Simulation summary

r²SCAN run on Fe₄SrO₇ (C2/c) finished: magnetic moment = 0.00 μB per atom
r²SCAN run on ZnMnSb₂O₇ (C2), -0.8% uniaxial strain along [010] finished: computed E_gap = 0.42 eV